Q: What does r2SCAN+U and HSE06 give for melilite CoO7Si2Sr2?
A: The largest longitudinal e is 0.00 C/m², the largest longitudinal d is 0.1 pC/N, the largest shear d is 1.9 pC/N, the size of hydrostatic d is 0.0 pC/N, the largest longitudinal g is 0.8 mV m/N and the largest thickness coupling k2 is 0.0 %.

Q: What does HSE06 + SOC give for holes in Ba3SrTi4O12 in I4mm?
A: The Seebeck coefficient at 900 K (doping 1e+18 per cm³) is 762 μV/K, the Seebeck coefficient at 900 K (doping 1e+19 per cm³) is 564 μV/K, the Seebeck coefficient at 900 K (doping 1e+20 per cm³) is 367 μV/K and the Seebeck coefficient at 900 K (doping 1e+21 per cm³) is 180 μV/K.